Simulation summary

DFT-r2SCAN predicts that Ge2V3S6 (R-3) has a formation energy from the elements of -0.89 eV/atom. r2SCAN+rVV10 gives triclinic YBiIrO<sub>5</sub> (P-1) a formation energy from the elements of -1.98 eV/atom. r2SCAN+rVV10 predicts that Zn2SbAs3 (P21/c) (no spin) has a formation energy from the elements of -0.17 eV/atom. r2SCAN+rVV10 predicts that trigonal FeHfNS<sub>2</sub> (P3m1) has a formation energy from the elements of -1.24 eV/atom. r2SCAN+rVV10 predicts that trigonal NaMgAlIrO<sub>6</sub> (P312) has a formation energy from the elements of -1.94 eV/atom. r2SCAN+rVV10 predicts that monoclinic Pt<sub>3</sub>CTe (P2/m) has a formation energy from the elements of -0.07 eV/atom. r2SCAN+rVV10 predicts that orthorhombic Cr<sub>2</sub>InAs<sub>3</sub> (Pmm2) has a formation energy from the elements of -0.32 eV/atom. DFT-r2SCAN predicts that monoclinic VCoB<sub>8</sub> (P2<sub>1</sub>/c) has a formation energy from the elements of -0.18 eV/atom. DFT-r2SCAN gives rhombohedral Ra<sub>8</sub>C<sub>3</sub>P<sub>3</sub> (R-3m) a formation energy from the elements of -0.51 eV/atom. r2SCAN+rVV10 gives triclinic In<sub>2</sub>VAsSe<sub>6</sub> (P1) a formation energy from the elements of -0.58 eV/atom. DFT-r2SCAN predicts that tetragonal WGe (P4/nmm) has a formation energy from the elements of 0.11 eV/atom. r2SCAN+rVV10 predicts that trigonal BiCuTiO<sub>4</sub> (P3) has a formation energy from the elements of -1.99 eV/atom. r2SCAN+U predicts that perovskite CdVO3 (Pnma) has a formation energy from the elements of -2.02 eV/atom. DFT-r2SCAN predicts that orthorhombic MgMn<sub>2</sub>B<sub>4</sub> (Immm) has a formation energy from the elements of -0.28 eV/atom. DFT-r2SCAN predicts that ScTaCo6 (Fm-3m) has a formation energy from the elements of -0.02 eV/atom. r2SCAN+rVV10 predicts that SrHg2As2 (P-3m1) has a formation energy from the elements of -0.53 eV/atom. r2SCAN+U predicts that triclinic LiFeP<sub>2</sub>O<sub>7</sub> (P-1) has a formation energy from the elements of -2.17 eV/atom. r2SCAN+U gives monoclinic CuCrTiO<sub>4</sub> (Cm) a formation energy from the elements of -2.37 eV/atom. DFT-r2SCAN gives rock-salt HfC (Fm-3m) a formation energy from the elements of -1.09 eV/atom. In the lab, HfC (Fm-3m) shows a formation enthalpy of -1.08 eV/atom (NaCl-type). DFT-r2SCAN predicts that hexagonal AuReN<sub>2</sub> (P6<sub>3</sub>/mmc) has a formation energy from the elements of -0.04 eV/atom. DFT-r2SCAN gives monoclinic Hf<sub>2</sub>PtSi<sub>2</sub> (P2<sub>1</sub>/m) (treated as non-magnetic) a formation energy from the elements of -0.96 eV/atom. DFT-PBEsol predicts that tetragonal Ti<sub>4</sub>CrGa<sub>14</sub>Ge (I4/m) has a formation energy from the elements of -0.34 eV/atom. r2SCAN+rVV10 gives orthorhombic TaNF<sub>2</sub> (Pbca) a formation energy from the elements of -2.61 eV/atom. DFT-r2SCAN predicts that ZnAlN (Pm) has a formation energy from the elements of -1.03 eV/atom. DFT-r2SCAN gives monoclinic MgAlH<sub>5</sub> (P2<sub>1</sub>/c) a formation energy from the elements of -0.14 eV/atom. DFT-r2SCAN predicts that trigonal Mg<sub>4</sub>SnB<sub>2</sub> (P-3m1) has a formation energy from the elements of -0.06 eV/atom. r2SCAN+rVV10 gives rhombohedral Bi<sub>2</sub>ZrO<sub>5</sub> (R-3m) a formation energy from the elements of -2.17 eV/atom. r2SCAN+rVV10 predicts that monoclinic Ge<sub>2</sub>Nb<sub>2</sub>O<sub>9</sub> (C2/c) (treated as non-magnetic) has a formation energy from the elements of -2.41 eV/atom. r2SCAN+rVV10 gives MgRu2Se5 (P63/mmc) a formation energy from the elements of -0.41 eV/atom. DFT-r2SCAN gives MgMn3Ge2 (P4mm) a formation energy from the elements of -0.20 eV/atom. DFT-r2SCAN predicts that Hf2Ti3Co2Pd13 (P4/mmm) has a formation energy from the elements of -0.64 eV/atom. DFT-r2SCAN gives triclinic K<sub>8</sub>Pb<sub>2</sub>O<sub>7</sub>(O<sub>2</sub>) (P1) a formation energy from the elements of -1.32 eV/atom.